DFT results

According to r2SCAN+rVV10, Sn3S4Te2 [P3m1, #156] has a cell volume per atom of 26.1 A^3/atom.
According to DFT-PBEsol, L10 CoPt [P4/mmm] (+2% uniaxial strain along [001]) (remark: without LO-TO splitting) has a maximum zone-center phonon frequency (no LO-TO splitting) of 216 cm-1.